a-Se$_{0.67}$Ge$_{0.33}$ was studied in r2SCAN+rVV10 (remark: a learned potential made the glass), where its density ρ equals 4.083 g cm⁻³, its E-modulus equals 15.2 GPa, its mean coordination number ⟨r⟩ equals 2.66, its average distance between bonded atoms equals 2.381 Å and its formation energy equals -0.191 eV/atom.
amorphous silicon yttrium aluminum boron oxynitride (Y/(Si+Y+Al+B) = 0.26, Al/(Si+Y+Al+B) = 0.24, B/(Si+Y+Al+B) = 0.07, N/(N+O) = 0.2) was studied in r2SCAN+rVV10 (remark: a learned potential made the glass), where its density ρ equals 3.436 g cm⁻³, its E-modulus equals 112 GPa, its average coordination number of the cations equals 4.66, its average distance between bonded atoms equals 1.932 Å and its formation energy equals -2.83 eV/atom.
amorphous Co$_{0.59}$B$_{0.22}$Fe$_{0.1}$C$_{0.09}$ alloy was studied in r2SCAN (remark: a learned potential made the glass), where its density ρ equals 7.913 g cm⁻³, its mean coordination number ⟨r⟩ equals 11.5, its average distance between bonded atoms equals 2.346 Å and its formation energy equals 0.0848 eV/atom.
a-B$_{0.51}$Si$_{0.49}$O$_{1.75}$ was studied in r2SCAN+rVV10 (remark: a learned potential made the glass), where its density ρ equals 2.064 g cm⁻³, its E-modulus equals 38.6 GPa, its average coordination number of the cations equals 3.48, its average distance between bonded atoms equals 1.509 Å and its formation energy equals -2.75 eV/atom.
Within r2SCAN+rVV10, amorphous titanium dioxide (remark: a learned potential made the glass) is found to have a density ρ of 3.936 g cm⁻³, an E-modulus of 125 GPa, an average coordination number of the cations of 5.68, an average distance between bonded atoms of 1.943 Å and a formation energy of -3.29 eV/atom.
Within r2SCAN, amorphous Fe$_{0.64}$P$_{0.24}$Nb$_{0.12}$ alloy (remark: a learned potential made the glass) is found to have a density ρ of 7.221 g cm⁻³, a mean coordination number ⟨r⟩ of 12.0, an average distance between bonded atoms of 2.606 Å and a formation energy of -0.210 eV/atom.
a-Si$_{0.5}$B$_{0.4}$Li$_{0.1}$O$_{1.65}$ was studied in r2SCAN+rVV10 (remark: a learned potential made the glass), where its density ρ equals 2.121 g cm⁻³, its E-modulus equals 49.6 GPa, its average coordination number of the cations equals 3.61, its average distance between bonded atoms equals 1.578 Å and its formation energy equals -2.76 eV/atom.
a-Se$_{0.4}$Te$_{0.26}$Ge$_{0.21}$Sb$_{0.13}$ was studied in r2SCAN+rVV10 (remark: a learned potential made the glass), where its density ρ equals 4.918 g cm⁻³, its E-modulus equals 17.3 GPa, its mean coordination number ⟨r⟩ equals 2.57, its average distance between bonded atoms equals 2.555 Å and its formation energy equals -0.105 eV/atom.
Within r2SCAN+rVV10, a-Se$_{0.5}$Sb$_{0.35}$Sn$_{0.15}$ (remark: a learned potential made the glass) is found to have a density ρ of 5.478 g cm⁻³, an E-modulus of 23.7 GPa, a mean coordination number ⟨r⟩ of 2.79, an average distance between bonded atoms of 2.739 Å and a formation energy of -0.197 eV/atom.
amorphous Ca$_{0.68}$Zr$_{0.2}$La$_{0.12}$ alloy was studied in r2SCAN (remark: a learned potential made the glass), where its density ρ equals 2.678 g cm⁻³, its mean coordination number ⟨r⟩ equals 12.2, its average distance between bonded atoms equals 3.775 Å and its formation energy equals 0.165 eV/atom.
Within r2SCAN+rVV10, amorphous Si71Zr17Ba12 oxynitride with 50% N (remark: a learned potential made the glass) is found to have a density ρ of 3.726 g cm⁻³, an E-modulus of 126 GPa, an average coordination number of the cations of 4.76, an average distance between bonded atoms of 2.025 Å and a formation energy of -2.15 eV/atom.
Within r2SCAN+rVV10, amorphous Sb50As17Se33 (remark: a learned potential made the glass) is found to have a density ρ of 5.605 g cm⁻³, an E-modulus of 28.1 GPa, a mean coordination number ⟨r⟩ of 2.80, an average distance between bonded atoms of 2.709 Å and a formation energy of -0.0391 eV/atom.
a-Ta$_{0.14}$Ti$_{0.11}$Nb$_{0.07}$Te$_{0.68}$O$_{2.1}$ was studied in r2SCAN+rVV10 (remark: a learned potential made the glass), where its density ρ equals 5.556 g cm⁻³, its E-modulus equals 55.4 GPa, its average coordination number of the cations equals 4.55, its average distance between bonded atoms equals 1.953 Å and its formation energy equals -1.78 eV/atom.
amorphous Co$_{0.53}$Fe$_{0.24}$Y$_{0.18}$Si$_{0.05}$ alloy was studied in r2SCAN (remark: a learned potential made the glass), where its density ρ equals 7.000 g cm⁻³, its mean coordination number ⟨r⟩ equals 12.0, its average distance between bonded atoms equals 2.724 Å and its formation energy equals -0.0223 eV/atom.
Within r2SCAN+rVV10, amorphous hafnium silicon oxynitride (Si/(Hf+Si) = 0.05, N/(N+O) = 0.5) (remark: a learned potential made the glass) is found to have a density ρ of 9.964 g cm⁻³, an E-modulus of 174 GPa, an average coordination number of the cations of 5.94, an average distance between bonded atoms of 2.128 Å and a formation energy of -2.66 eV/atom.
amorphous W$_{0.52}$Ir$_{0.4}$Pt$_{0.08}$ alloy was studied in r2SCAN (remark: a learned potential made the glass), where its density ρ equals 19.91 g cm⁻³, its mean coordination number ⟨r⟩ equals 12.1, its average distance between bonded atoms equals 2.797 Å and its formation energy equals 0.0513 eV/atom.